DFT results

## SrLa₃Ru (space group #221)
DFT-r2SCAN results
heat of formation: -0.2 eV atom⁻¹